- MgCoZn11 in P-1, neutral Zn vacancy (next to 2 Co and 8 Zn), 26-atom cell: DFT-PBEsol density of states N(E) averaged over approximately E_F ± 0.4 eV 0.351 states/eV per atom
- tr6-CaSi2, Sc replacing Ca, 1 in 8: DFT (r2SCAN) substitution energy 0.37 eV
- RhPt3 in I4/mmm: mBEEF density of states N(E) averaged over approximately E_F ± 0.4 eV 1.530 states/eV per atom
- LaPtGaN in P4/nmm, neutral antisite Ga on the Pt sublattice, 32-atom cell: DFT (r2SCAN) density of states N(E) averaged over approximately E_F ± 0.4 eV 0.313 states/eV per atom